Simulation summary

Crystal  Case  Method  Remark  Result
N vacancy plus H close to the interface between Si3N4 and a polar face of Al0.25Ga0.75N  1.4 Å deep in Al0.25Ga0.75N, measured from interface 1, its cation face (0001) adjoining Si3N4  r2SCAN  one site in one model; the passivant doesn't stay bonded at the defect; its depth differs with its charge; not checked against measurements  passivation energy ΔE_pass w.r.t. molecular H2 at EF − E_VBM = Eg/2 in Al0.25Ga0.75N (< 0 if exothermic) -0.32 eV
near-interface O vacancy complexed with 2 H atoms at a-Al2O3/β-Ga2O3(-201)  0.7 Å deep in a-Al2O3, measured from interface 2  HISS  one site in one model; a lower structure may be missing; the passivant doesn't stay bonded at the defect; its depth differs with its charge; not checked against measurements  passivation reaction energy (negative if exothermic) exchanging atoms with H2 molecules (Fermi level at mid-gap of β-Ga2O3) -2.25 eV
N_O + H near the interface of amorphous HfO2 on amorphous InGaZn4O7  0.5 Å deep in a-InGaZn4O7, measured from interface 1  r2SCAN  one site in one model; the defect moves or rebonds away from this site; the passivant doesn't stay bonded at the defect; includes a wider rearrangement of the stack; its depth differs with its charge; not checked against measurements  passivation reaction energy referenced to H2 molecules, with the Fermi level at mid-gap of amorphous InGaZn4O7 (negative = exothermic) -1.06 eV
O vacancy with added H near the amorphous HfO2/amorphous SiO2 interface  2.0 Å deep in a-HfO2, measured from interface 1  HSE06  one site in one model; the defect moves or rebonds away from this site; a lower structure may be missing; not checked against measurements  passivation reaction energy referenced to H2 molecules, with the Fermi level at mid-gap of amorphous HfO2 (negative = exothermic) 0.06 eV
O vacancy with added H near the amorphous HfO2/amorphous In3GaZn2O8 interface  0.1 Å deep in a-HfO2, measured from interface 1  HISS  one site in one model; the defect moves or rebonds away from this site; a lower structure may be missing; the passivant doesn't stay bonded at the defect; includes a wider rearrangement of the stack; not checked against measurements  passivation reaction energy referenced to H2 molecules, with the Fermi level at mid-gap of amorphous In3GaZn2O8 (negative = exothermic) -1.91 eV
B on Si's site with added H near the interface of nitrided SiO2 on 4H-SiC(11-20)  site 1.9 Å into 4H-SiC from slab interface 1  r2SCAN  one site in one model; not checked against measurements  passivation energy (negative if exothermic) relative to molecular H2, for EF at the 4H-SiC mid-gap -0.75 eV
Si dangling bond with three N back-bonds plus an added H atom near the interface between Si3N4 and the polar faces of GaN  1.0 Å into amorphous Si3N4 from interface 2 (N face, (000-1), of GaN)  r2SCAN  one site in one model; a lower structure may be missing; a form with H as a separate proton is probably lower; not checked against measurements  passivation energy ΔE_pass w.r.t. molecular H2 at EF − E_VBM = Eg/2 in GaN (< 0 if exothermic) -0.45 eV
C_O + H near the interface of amorphous SiO2 on amorphous InGaZnO4  6.7 Å deep in a-InGaZnO4, measured from interface 2  HSE06  one site in one model; includes a wider rearrangement of the stack; an unsure charge correction; its depth differs with its charge; the passivant doesn't stay bonded at the defect; a nearby site is lower; a lower state of another sort isn't counted; not checked against measurements  passivation reaction energy referenced to H2 molecules, with the Fermi level at mid-gap of amorphous InGaZnO4 (negative = exothermic) -1.71 eV
C on Ga's site with added H near the interface of SiO2 on the polar faces of GaN  3.7 Å into the GaN from interface 1, the Ga face, (0001), of GaN against SiO2  HISS  one site in one model; the passivant doesn't stay bonded at the defect; not checked against measurements  passivation energy ΔE_pass w.r.t. molecular H2 at EF − E_VBM = Eg/2 in GaN (< 0 if exothermic) -0.91 eV
N on Si's site with added H near the interface of SiO2 on Si(001) (model 2)  8.3 Å into the Si from interface 1  HISS  one site in one model; the passivant doesn't stay bonded at the defect; not checked against measurements  passivation energy relative to H2 molecules (negative if exothermic) with the Fermi level at Si midgap -0.76 eV
Si dangling bond (backed by three Si) with added H near the interface of HfO2/SiO2 on Si(001)  interface 1 (SiO2 on the upper Si(001) face), 0.6 Å into the Si  HSE06  one site in one model; a lower structure may be missing; this method missed its lab check  passivation energy relative to H2 molecules (negative if exothermic) with the Fermi level at Si midgap -1.19 eV
H-decorated P_Ge near the (001) Ge–GeO2 interface  Ge side of interface 1, d = 3.6 Å  r2SCAN  one site in one model; not checked against measurements  passivation energy relative to H2 molecules (negative if exothermic) with the Fermi level at Ge midgap 0.60 eV